Computed values

rhombohedral Ge1 Te4 Y2 (No. 166) | r2SCAN+D4 | ρ 5.51 g/cm3 | energy above the convex hull of competing phases 100 meV/atom
half-Heusler ScPtSb (F-43m) | r2SCAN+rVV10 | ρ 9.47 g/cm3 | energy above the convex hull of competing phases -250 meV/atom | E_coh 5.67 eV atom⁻¹
orthorhombic Hf1 Si4 Ti1 (No. 38) | r2SCAN | ρ 6.17 g/cm3 | E_coh 5.50 eV atom⁻¹ | density of states at the Fermi energy 0.188 per eV per atom
cubic Ga3 Ge4 Ni3 (No. 229) | r2SCAN | ρ 7.54 g/cm3 | energy above the convex hull of competing phases 130 meV/atom | E_coh 3.92 eV atom⁻¹ | density of states at the Fermi energy 0.29 per eV per atom
K2OsO3 (Immm) | r2SCAN+rVV10 | ρ 5.15 g/cm3 | energy above the convex hull of competing phases 80 meV/atom | E_coh 4.57 eV atom⁻¹
tetragonal Cd1 Ge2 Mg1 P4 (No. 82) | r2SCAN+rVV10 | ρ 3.82 g/cm3 | energy above the convex hull of competing phases 4 meV/atom | E_coh 3.46 eV atom⁻¹
orthorhombic O8 Re1 Sb1 Si1 (No. 20) | r2SCAN+rVV10 | ρ 4.35 g/cm3 | energy above the convex hull of competing phases 38 meV/atom | E_coh 5.44 eV atom⁻¹
tetragonal Nb12 Ni1 Si5 (No. 97) | r2SCAN | ρ 7.49 g/cm3 | energy above the convex hull of competing phases 6 meV/atom | E_coh 6.42 eV atom⁻¹ | density of states at the Fermi energy 0.65 per eV per atom
monoclinic Cu1 Li1 Mg1 S4 Sn1 (No. 7) | r2SCAN | ρ 3.32 g/cm3 | energy above the convex hull of competing phases 16 meV/atom | E_coh 3.75 eV atom⁻¹
triclinic Ca16 Cu31 O64 Y1 (No. 2) | r2SCAN+U | ρ 4.99 g/cm3 | energy above the convex hull of competing phases 17 meV/atom
MgHfS2 (P63/mmc) | r2SCAN | ρ 6.42 g/cm3 | energy above the convex hull of competing phases 110 meV/atom | E_coh 5.07 eV atom⁻¹
orthorhombic Al1 As9 In8 (No. 36) | r2SCAN+rVV10 | ρ 5.45 g/cm3 | energy above the convex hull of competing phases 10 meV/atom | E_coh 3.29 eV atom⁻¹